First-principles data

dibarium trisilicate in No. 4 by r2SCAN (remark: signs depend on the cell's orientation) -> lattice-mediated part of the Pockels coefficient r22 -0.15 pm/V, lattice-mediated part of the Pockels coefficient r63 0.13 pm/V, lattice-mediated part of the Pockels coefficient r43 0.09 pm/V, lattice-mediated part of the Pockels coefficient r41 0.10 pm/V, lattice-mediated part of the Pockels coefficient r12 0.05 pm/V, lattice-mediated part of the Pockels coefficient r61 -0.02 pm/V
Tl₃AsS₃ in No. 160 by r2SCAN and r2SCAN+rVV10 (remark: signs depend on the cell's orientation) -> lattice-mediated part of the Pockels coefficient r51 2.53 pm/V, lattice-mediated part of the Pockels coefficient r13 0.91 pm/V, lattice-mediated part of the Pockels coefficient r33 2.39 pm/V, lattice-mediated part of the Pockels coefficient r22 -0.95 pm/V
LiP₅ in No. 33 by r2SCAN (remark: signs depend on the cell's orientation) -> lattice-mediated part of the Pockels coefficient r33 -1.04 pm/V, lattice-mediated part of the Pockels coefficient r42 0.88 pm/V, lattice-mediated part of the Pockels coefficient r51 0.38 pm/V, lattice-mediated part of the Pockels coefficient r23 -0.15 pm/V, lattice-mediated part of the Pockels coefficient r13 -0.08 pm/V
2H-gallium monoarsenide by r2SCAN (remark: signs depend on the cell's orientation) -> lattice-mediated part of the Pockels coefficient r33 0.96 pm/V, lattice-mediated part of the Pockels coefficient r51 -0.27 pm/V, lattice-mediated part of the Pockels coefficient r13 -0.33 pm/V
C₄H₈ClLiO₂ in No. 19 by r2SCAN and r2SCAN+rVV10 (remark: signs depend on the cell's orientation) -> lattice-mediated part of the Pockels coefficient r63 0.33 pm/V, lattice-mediated part of the Pockels coefficient r52 -0.07 pm/V, lattice-mediated part of the Pockels coefficient r41 0.01 pm/V
MgBeO2 in Pna21 by r2SCAN (remark: signs depend on the cell's orientation) -> lattice-mediated part of the Pockels coefficient r33 1.78 pm/V, lattice-mediated part of the Pockels coefficient r51 -0.76 pm/V, lattice-mediated part of the Pockels coefficient r13 -0.74 pm/V, lattice-mediated part of the Pockels coefficient r23 -0.88 pm/V, lattice-mediated part of the Pockels coefficient r42 -0.58 pm/V
Ag₂AsPSe₄ in No. 1 by r2SCAN and r2SCAN+rVV10 (remark: signs depend on the cell's orientation) -> lattice-mediated part of the Pockels coefficient r22 -3.27 pm/V, lattice-mediated part of the Pockels coefficient r11 -2.19 pm/V, lattice-mediated part of the Pockels coefficient r43 -1.39 pm/V, lattice-mediated part of the Pockels coefficient r63 -0.09 pm/V, lattice-mediated part of the Pockels coefficient r32 -1.42 pm/V, lattice-mediated part of the Pockels coefficient r53 -0.65 pm/V
ZrNbO₄F in No. 17 by r2SCAN (remark: signs depend on the cell's orientation) -> lattice-mediated part of the Pockels coefficient r63 -3.71 pm/V, lattice-mediated part of the Pockels coefficient r52 0.86 pm/V, lattice-mediated part of the Pockels coefficient r41 -0.18 pm/V
BaAg₂SnSeS₃ in No. 1 by r2SCAN and r2SCAN+rVV10 (remark: signs depend on the cell's orientation) -> lattice-mediated part of the Pockels coefficient r43 3.36 pm/V, lattice-mediated part of the Pockels coefficient r53 2.95 pm/V, lattice-mediated part of the Pockels coefficient r22 -1.72 pm/V, lattice-mediated part of the Pockels coefficient r11 -1.73 pm/V, lattice-mediated part of the Pockels coefficient r32 1.20 pm/V, lattice-mediated part of the Pockels coefficient r21 1.30 pm/V
CaMg2Al2N4 in Cm by r2SCAN (remark: signs depend on the cell's orientation) -> lattice-mediated part of the Pockels coefficient r33 -1.94 pm/V, lattice-mediated part of the Pockels coefficient r51 -1.15 pm/V, lattice-mediated part of the Pockels coefficient r42 0.87 pm/V, lattice-mediated part of the Pockels coefficient r13 -0.56 pm/V, lattice-mediated part of the Pockels coefficient r23 0.00 pm/V, lattice-mediated part of the Pockels coefficient r11 0.61 pm/V
hafnium zirconate in No. 115 by r2SCAN (remark: signs depend on the cell's orientation) -> lattice-mediated part of the Pockels coefficient r51 -0.64 pm/V, lattice-mediated part of the Pockels coefficient r13 -0.47 pm/V
CdBeTe₂ in No. 122 by r2SCAN and r2SCAN+rVV10 (remark: signs depend on the cell's orientation) -> lattice-mediated part of the Pockels coefficient r63 -0.83 pm/V, lattice-mediated part of the Pockels coefficient r41 -0.07 pm/V
molybdenum(IV) selenide in No. 187 by r2SCAN and r2SCAN+rVV10 (remark: signs depend on the cell's orientation) -> lattice-mediated part of the Pockels coefficient r22 -0.04 pm/V
cesium tetraperoxotantalate(V) in No. 121 by r2SCAN (remark: signs depend on the cell's orientation) -> lattice-mediated part of the Pockels coefficient r63 0.99 pm/V, lattice-mediated part of the Pockels coefficient r41 0.04 pm/V
GaGeAsS in No. 156 by r2SCAN and r2SCAN+rVV10 (remark: signs depend on the cell's orientation) -> lattice-mediated part of the Pockels coefficient r33 -0.72 pm/V, lattice-mediated part of the Pockels coefficient r51 -0.37 pm/V, lattice-mediated part of the Pockels coefficient r13 -0.04 pm/V, lattice-mediated part of the Pockels coefficient r22 0.11 pm/V
Cu₄TiS₄ in No. 121 by r2SCAN (remark: signs depend on the cell's orientation) -> lattice-mediated part of the Pockels coefficient r41 0.55 pm/V, lattice-mediated part of the Pockels coefficient r63 0.52 pm/V
lithium thioantimonate(III) in No. 33 by r2SCAN (remark: signs depend on the cell's orientation) -> lattice-mediated part of the Pockels coefficient r33 -1.45 pm/V, lattice-mediated part of the Pockels coefficient r42 -0.35 pm/V, lattice-mediated part of the Pockels coefficient r13 0.44 pm/V, lattice-mediated part of the Pockels coefficient r23 -0.10 pm/V, lattice-mediated part of the Pockels coefficient r51 0.31 pm/V
LaInO3 in P63cm by r2SCAN (remark: signs depend on the cell's orientation) -> lattice-mediated part of the Pockels coefficient r33 -1.30 pm/V, lattice-mediated part of the Pockels coefficient r13 0.40 pm/V, lattice-mediated part of the Pockels coefficient r51 0.20 pm/V
Li3VO4·8H2O in P1 by r2SCAN and r2SCAN+rVV10 (remark: signs depend on the cell's orientation) -> lattice-mediated part of the Pockels coefficient r32 -1.28 pm/V, lattice-mediated part of the Pockels coefficient r43 -1.12 pm/V, lattice-mediated part of the Pockels coefficient r11 -1.13 pm/V, lattice-mediated part of the Pockels coefficient r22 1.02 pm/V, lattice-mediated part of the Pockels coefficient r62 1.09 pm/V, lattice-mediated part of the Pockels coefficient r21 0.88 pm/V
Ba₂ScGaS₅ in No. 36 by r2SCAN and r2SCAN+rVV10 (remark: signs depend on the cell's orientation) -> lattice-mediated part of the Pockels coefficient r42 -0.93 pm/V, lattice-mediated part of the Pockels coefficient r23 -0.89 pm/V, lattice-mediated part of the Pockels coefficient r13 0.45 pm/V, lattice-mediated part of the Pockels coefficient r33 -0.70 pm/V, lattice-mediated part of the Pockels coefficient r51 0.11 pm/V
Ag₂CuAsO₄ in No. 1 by r2SCAN (remark: signs depend on the cell's orientation) -> lattice-mediated part of the Pockels coefficient r11 -6.31 pm/V, lattice-mediated part of the Pockels coefficient r53 -3.34 pm/V, lattice-mediated part of the Pockels coefficient r62 -0.57 pm/V, lattice-mediated part of the Pockels coefficient r31 -8.30 pm/V, lattice-mediated part of the Pockels coefficient r22 5.54 pm/V, lattice-mediated part of the Pockels coefficient r42 0.95 pm/V
Ba₄Nb₂WO₁₂ in No. 160 by r2SCAN (remark: signs depend on the cell's orientation) -> lattice-mediated part of the Pockels coefficient r22 3.13 pm/V, lattice-mediated part of the Pockels coefficient r33 1.43 pm/V, lattice-mediated part of the Pockels coefficient r51 1.68 pm/V, lattice-mediated part of the Pockels coefficient r13 0.40 pm/V
γ-LiAlSiO₄ by r2SCAN (remark: signs depend on the cell's orientation) -> lattice-mediated part of the Pockels coefficient r33 0.13 pm/V, lattice-mediated part of the Pockels coefficient r13 -0.16 pm/V, lattice-mediated part of the Pockels coefficient r31 0.16 pm/V, lattice-mediated part of the Pockels coefficient r51 -0.12 pm/V, lattice-mediated part of the Pockels coefficient r62 0.12 pm/V, lattice-mediated part of the Pockels coefficient r53 0.07 pm/V
NaSbP₂S₆ in No. 4 by r2SCAN (remark: signs depend on the cell's orientation) -> lattice-mediated part of the Pockels coefficient r22 -6.77 pm/V, lattice-mediated part of the Pockels coefficient r12 -7.97 pm/V, lattice-mediated part of the Pockels coefficient r61 -4.07 pm/V, lattice-mediated part of the Pockels coefficient r52 3.93 pm/V, lattice-mediated part of the Pockels coefficient r41 1.94 pm/V, lattice-mediated part of the Pockels coefficient r43 -1.74 pm/V